formula, space group, system, method, remark, result
Al3Sc3N2O6, C2/m, "V_N^{0}, 28-atom simulation cell", r²SCAN, -, total spin magnetic moment of the cell 1 Bohr magnetons; largest local magnetic moment (spin contribution) 0.182 Bohr magnetons
Gd3CI3, P2_1/m, "Zr_Gd (3-fold site), sublattice concentration 1/12", HISS, -, total spin magnetic moment of the cell 80.21 Bohr magnetons; largest local magnetic moment (spin contribution) 7.154 Bohr magnetons
PbTi3O7, P21/m, "Li substituting for Pb, 1 in 4", vdW-DF2, "doubtful: the moment doesn't fit the electron count, so bands are partly filled on this k-mesh", total spin magnetic moment of the cell 0.533 Bohr magnetons; largest local magnetic moment (spin contribution) 0.084 Bohr magnetons
copper cobalt germanium sulfide, I-42m, "Ga_Ge, sublattice concentration 1/4", BEEF-vdW, "not the ground state; doubtful: the moment doesn't fit the electron count, so bands are partly filled on this k-mesh", total spin magnetic moment of the cell 11.9 Bohr magnetons; largest local magnetic moment (spin contribution) 2.156 Bohr magnetons
CrKS2O8, P-3, "F_O (4-fold site), sublattice concentration 1/24", PBEsol, -, total spin magnetic moment of the cell 10 Bohr magnetons; largest local magnetic moment (spin contribution) 2.731 Bohr magnetons
BiInNa2I6, R3, "Hf_Bi, sublattice concentration 1/4", r²SCAN, -, total spin magnetic moment of the cell 1 Bohr magnetons; largest local magnetic moment (spin contribution) 0.564 Bohr magnetons
SiSSe, C2/m, "As_S, with 25% arsenic", rVV10, -, total spin magnetic moment of the cell 1 Bohr magnetons; largest local magnetic moment (spin contribution) 0.344 Bohr magnetons
FeRb3O3, C2/m, "In_Fe, sublattice concentration 1/4", vdW-DF-cx, -, total spin magnetic moment of the cell 5 Bohr magnetons; largest local magnetic moment (spin contribution) 3.752 Bohr magnetons
ScFrSe2, P6_3/mmc, "P_Se, sublattice concentration 1/16", PBEsol, doubtful, total spin magnetic moment of the cell 0.333 Bohr magnetons; largest local magnetic moment (spin contribution) 0.102 Bohr magnetons
V2CaO5, P2_1/m, "Sc_Ca, sublattice concentration 1/4", SCAN+rVV10, doubtful, total spin magnetic moment of the cell 0.013 Bohr magnetons; largest local magnetic moment (spin contribution) 1.215 Bohr magnetons
CoN2O2I, Pnma, "neutral N vacancy (site 2 of 2), 48-atom cell", r2SCAN+D3(BJ), -, total spin magnetic moment of the cell 1 Bohr magnetons; largest local magnetic moment (spin contribution) 1.126 Bohr magnetons
BaOsTeO6, P312, "neutral Ne interstitial, 27-atom cell", PBEsol+SOC, "doubtful: the moment doesn't fit the electron count, so bands are partly filled on this k-mesh", total spin magnetic moment of the cell 5.484 Bohr magnetons; largest local magnetic moment (spin contribution) 1.350 Bohr magnetons; maximum on-site orbital magnetic moment (absolute value) 0.022 Bohr magnetons
orthorhombic calcium metagermanate perovskite, -, "Pd_Ca, sublattice concentration 1/8", PBEsol, -, total spin magnetic moment of the cell 2 Bohr magnetons; largest local magnetic moment (spin contribution) 1.204 Bohr magnetons
molybdenum trioxide-II, -, "Pt_Mo, with 12.5% platinum", EV93, -, total spin magnetic moment of the cell 2 Bohr magnetons; largest local magnetic moment (spin contribution) 0.826 Bohr magnetons
barium iodide, P31m, "S_I (4-fold site), sublattice concentration 1/18", optB88-vdW, -, total spin magnetic moment of the cell 0.997 Bohr magnetons; largest local magnetic moment (spin contribution) 0.354 Bohr magnetons
ordered Mg0.5Zn0.5O, P6_3mc, "V_Zn^{0}, 32-atom simulation cell", r2SCAN+D3(BJ), -, total spin magnetic moment of the cell 2 Bohr magnetons; largest local magnetic moment (spin contribution) 0.479 Bohr magnetons
chalcopyrite silver aluminum telluride, -, "Sc_Ag, sublattice concentration 1/10", PBEsol, "doubtful: the moment doesn't fit the electron count, so bands are partly filled on this k-mesh", total spin magnetic moment of the cell 1.75 Bohr magnetons; largest local magnetic moment (spin contribution) 0.715 Bohr magnetons
Mg2CdZn5O8, P3m1, "neutral Cd vacancy, 64-atom cell", r²SCAN, "doubtful: the moment doesn't fit the electron count, so bands are partly filled on this k-mesh", total spin magnetic moment of the cell 1.74 Bohr magnetons; largest local magnetic moment (spin contribution) 0.772 Bohr magnetons
InTi3N, R-3m, "S_N, sublattice concentration 1/7", r2SCAN+rVV10, "doubtful: the cells may be in different spin or electronic states, so their differences needn't come from the stated change", total spin magnetic moment of the cell 11.04 Bohr magnetons
Pd3Pt12Ru, P4/mmm, "Co_Pt (site 3 of 5), sublattice concentration 1/24", AM05, doubtful, total spin magnetic moment of the cell 3.673 Bohr magnetons
Mo4WS4Se6, -, "Br_Se (site 1 of 6) in a sheet, sublattice concentration 1/12", MS1, doubtful, total spin magnetic moment of the cell 1 Bohr magnetons; largest local magnetic moment (spin contribution) 0.296 Bohr magnetons
Al2O3, Pm, "Hg substituting for Al (site 6 of 6), 1 in 12", TASK, -, total spin magnetic moment of the cell 0.995 Bohr magnetons; largest local magnetic moment (spin contribution) 0.230 Bohr magnetons
La2NaC3O9F, P-6m2, "B_C (site 1 of 2), sublattice concentration 1/9", r²SCAN, -, total spin magnetic moment of the cell 1 Bohr magnetons; largest local magnetic moment (spin contribution) 0.202 Bohr magnetons
NiCoMg6O8, P4/mmm, "V_O^{0} (next to 6 Mg), 32-atom simulation cell", r²SCAN, "doubtful: the moment doesn't fit the electron count, so bands are partly filled on this k-mesh", total spin magnetic moment of the cell 8.243 Bohr magnetons; largest local magnetic moment (spin contribution) 2.472 Bohr magnetons